Computed values

* w-GaN:Yb with Yb at 16.7% of cation sites, zero pressure, single Ga$_{40}$Yb$_8$N$_{48}$ SQS realization, lowest switching path found with all atoms free to move independently, 48 f.u.: r2SCAN+rVV10 (remark: not checked against measurements) polarization reversal barrier 97.5 meV per formula unit